Simulation summary

At the LDA level, Se at the N position (next to 1 Al, 3 Sc and 2 Y) in YSc4AlN6 (Cm, No. 8) (site fraction 1/12) shows a calculated widest gap in the density of states around EF of 0.283 eV and a calculated E_LUMO − E_HOMO of 0.000 eV.

According to DD-r2SCANH, YSc2InN4 (Cmmm, No. 65) has a calculated widest gap in the density of states around EF of 1.865 eV and a calculated E_LUMO − E_HOMO of 1.865 eV.

According to revPBE0, Y2Sc5AlN8 (C2/m, No. 12) has a calculated widest gap in the density of states around EF of 1.903 eV and a calculated E_LUMO − E_HOMO of 1.903 eV.

At the HSE06 level, Y at the La position in LaGe2NbO8 (I-4, No. 82) (site fraction 1/4) shows a calculated widest gap in the density of states around EF of 4.212 eV and a calculated E_LUMO − E_HOMO of 4.212 eV.